{"compound": "amorphous InGaZnO4 (cooled at 3 K/ps)", "system": "O atom (bonded to 2 In, 1 Ga and 1 Zn; 3.59 Å from the defect) at an O vacancy (charge 0; the missing O was bonded to 3 In; nearest metals In at 1.9 Å, In at 2.0 Å, In at 2.1 Å, Zn at 2.9 Å and Ga at 3.4 Å)", "method": "r²SCAN", "remark": "such values missed their lab check; a learned potential made the glass", "¹⁷O C_Q [MHz]": -2.30, "asymmetry ηQ of the quadrupole coupling tensor": 0.41}